Co4Pt (Imma) / r2SCAN + SOC / Pt orbital moment for magnetization along the a axis 0.084 μ_B / m$_{L}$(Pt) with spins along the c direction 0.075 μ_B
AlCrF$_{6}$ (P-31c) / r2SCAN + SOC / m$_{L}$(Cr) with spins along the c direction -0.026 μ_B / m$_{orb}$(Cr) for M ∥ [1 −1 0] -0.026 μ_B